DFT results

With DFT-r2SCAN, we obtain for hexagonal Cs3HfTe3I (No. 173) a high-frequency dielectric constant of 6.03. Calculations on hexagonal ScNbN2 (No. 194) with DFT-r2SCAN yield a formation energy per atom of -1.9 eV/atom. With DFT-r2SCAN, we obtain for scheelite-type SrZnF4 a density ρ of 4.41 g/cm3 and a decomposition energy (negative if stable) of 18 meV per atom. Calculations on tetragonal Nb3As2Se5 (No. 107) with DFT-HSE06 yield a magnetization M of 0.0 Bohr magnetons per atom. Calculations on monoclinic YBiO2(TeO3) (No. 8) with DFT-r2SCAN yield a formation energy per atom of -2.1 eV/atom. With rev-vdW-DF2, we obtain for hexagonal NaSnP (No. 186) a density ρ of 3.64 g/cm3 and a decomposition energy (negative if stable) of 30 meV per atom. With PBEsol, at 300 K with vibrations, we obtain for GaGe2Sb (R3m) a PBEsol volume at 300 K including vibrational effects of 25.94 Å3/atom. Calculations on monoclinic PbNi(CN)4 (No. 13) with derived from perturbation theory for the dielectric response (r²SCAN) yield an in-plane birefringence of 0.295. Calculations on monoclinic LiSc2O3 (No. 12) with r²SCAN, for the best-conducting or the mean polarisation yield a lowest plasmon energy ħω_p (highest-conductivity or averaged polarization) of 2.49 eV. With DFT-r2SCAN, we obtain for tetragonal BaRhSn3 (No. 107) a calculated E_gap of 0.0 eV. With DFT-r2SCAN, we obtain for monoclinic Li2Nd2Ti3O10 (No. 14) a formation energy per atom of -3.3 eV/atom. Calculations on cubic LuScRuPt (No. 216) with DFT-r2SCAN yield an electron-phonon resistivity at 300 K of 4 μΩ-cm. With r²SCAN+rVV10, we obtain for orthorhombic CoSeBr (No. 59) a formation energy per atom of -0.4 eV/atom. Calculations on rhombohedral Pb2ScSbO6 (No. 146) with a calculation of effective masses (r²SCAN on HSE06's structure, without spin-orbit coupling) yield an average effective mass of holes with the r²SCAN functional of 0.88 m_e, a DOS effective mass of electrons m_de of 3.87 m_e, a minimum directional electron effective mass of 0.93 m_e, a heaviest principal electron mass of 1.00 m_e, a splitting between the lowest and next conduction bands at the conduction band minimum of 0.77 eV and a hole DOS mass of 0.84 m_e. With DFT-r2SCAN, we obtain for hexagonal ZrTa2AlC2 (No. 194) an α_sol (flat surface) of 47 %, a Q_LSP (−ε′/ε″) at 633 nm of 0.00, a 633 nm reflectivity of 51 %, a reflectance difference between polarizations at 633 nm of 3 points and an E_p,mid/E_p,max of the three principal plasma energies of 1. Calculations on orthorhombic YB2C2 (No. 55) with DFT-r2SCAN yield a density ρ of 4.25 g/cm3, a decomposition energy (negative if stable) of 33 meV per atom, an energy of cohesion of 6.85 eV/atom and a D(E_F) of 0.19 per eV per atom.